Simulation summary

crystal  space group  theory  computed Eg^dir [eV]
lead metatantalate  P-31m  WC  3.075